Simulation summary

r²SCAN run on cobalt disilicide (CoSi₂) in Fm3̄m, no. 225, migration of the Co vacancy, self-diffusion (remark: not checked against measurements; activation energies built on it missed their lab check) finished: migration energy for three-dimensional diffusion = 2.54 eV
DD-RSH-CAM run on low quartz (silicon(IV) oxide), Si-site Zr (remark: less sure for a partly filled d or f shell; the host's gap may be too wide) finished: charge-state transition level (1+/0) referenced to the VBM = 2.09 eV, charge-state transition level (1+/0) under the CBM = 8.84 eV
HSE06-D3(BJ)//r²SCAN+rVV10 run on Si0.5Ge0.5(100)-(2×1), with one Cl on each dimer atom, reaction AsH3 → AsH2* + H*, 1.22 nm² cell (remark: r2SCAN+rVV10 missed its lab check on barriers; one random arrangement of the alloy) finished: activation energy from the adsorbed state = 1.55 eV, transition-state energy referenced to the reactants at infinite separation = 1.34 eV
TASK run on SiO₂/Si(001), Si dangling bond (backed by three Si, a centre of the Pb family) near the interface, 1.0 Å into the Si from interface 1 (remark: one site in one model; the same calculation in HSE06 failed its lab check) finished: effective correlation energy U_eff at charge state 0 = 1.01 eV